formula	space group	functional	remark	magnetization M [μ_B/atom]
Mo4N2H	I-4m2, #119	r2SCAN meta-GGA	-	0.00
TiNb3O6	P6322	r2SCAN+U	the magnetic order is undecided	0.10
CuPdTe	Pnma, #62	r2SCAN meta-GGA	-	0.00
Ti3V5Al	Imm2, #44	r2SCAN meta-GGA	-	0.00
LiPdGa	P3m1, #156	r2SCAN meta-GGA	-	0.00
Li5Ni2Si2	P-3m1, #164	r2SCAN meta-GGA	the magnetic order is undecided	0.00
NiPd3O8	P-3m1	r2SCAN meta-GGA	-	0.00
Ti3Nb2Al	P-3m1, #164	r2SCAN meta-GGA	the magnetic order is undecided	0.00
ZnMoN2	P63/mmc	r2SCAN meta-GGA	-	0.00
NaAu (sodium auride)	P63/mmc, #194	r2SCAN+rVV10	-	0.00
Sn4O7F	Imm2, #44	r2SCAN meta-GGA	-	0.00
NaSnSi2As3	P63, #173	r2SCAN meta-GGA	-	0.00
Na2SbAsSe4	P-1, #2	r2SCAN+rVV10	-	0.00
Dy2AlVO6	P21/c	r2SCAN+U	4f moments left out; the magnetic order is undecided	0.00
Ni2Sc8N8H	C2/m	r2SCAN meta-GGA	-	0.00
Ti3InN	Pm-3m, #221	r2SCAN meta-GGA	-	0.00
HfCl2 (hafnium(II) chloride)	P63/mmc, #194	rev-vdW-DF2	-	0.00
GeNb9O9Cl20F	P1, #1	r2SCAN+D4	-	0.00
Ni3CuGe2	P6/mmm, #191	DFT (PBEsol)	-	0.00
TlCuO	I-4m2, #119	r2SCAN+U	-	0.00
Sc2CF	P4/mmm, #123	r2SCAN meta-GGA	-	0.00
AgNO3 (lunar caustic)	P212121, #19	HSE06+D3	-	0.00
LiV2O2F	P-3m1, #164	r2SCAN+U	-	0.00
GaAs (gallium monoarsenide)	Pnnm, #58	r2SCAN+rVV10	-	0.00